Q: What does HSE03 give for Mg2O12Pd2SeTe (No. 5) (remark: doubtful)?
A: The orientationally averaged effective hole mass (harmonic average) is 2.552 m_0.

Q: What does SevenNet-0 (machine-learned potential) give for PdPtTa6 (No. 200) (uniaxial [111] strain of -0.8%)?
A: The V/N is 17.6 Å3/atom.